DFT (PBEsol) predicts that the (10-11) surface of Pt4Cu (R-3m) (9.4 Å film) has a WF of 5.50 eV. r2SCAN meta-GGA gives Mo8 Ta1 W3 (No. 71) a density of electronic states g(E) within roughly 0.4 eV on either side of the Fermi level of 0.494 states/eV per atom. DFT (PBEsol) gives K2 O4 Os1 Rb1 (No. 119) a min. optical phonon freq. at Γ (imag. as negative) of -212.4 cm^-1. Experiment gives TiO2 (anatase, I41/amd) an ionisation energy of 7.3 eV (valence band maximum relative to vacuum). DFT-LDA gives a (110)-oriented anatase TiO₂ surface (5.3 Å thin film) an IP of 7.49 eV.